DFT results

Calculations on Ge₃Si₄Sn (#8) (ε_biax = -1% in the (001) plane) with HSE yield a volume of 23.2 Å³/atom. With r²SCAN+rVV10, we obtain for Fe₂Hf₃Ni (#123) a volume of 15.2 Å³/atom. Calculations on C₂GaV₄Zn (#187) with r²SCAN yield a volume of 11.8 Å³/atom. With r²SCAN, we obtain for Fe2CuPt (P4/mmm) a volume of 12.8 Å³/atom.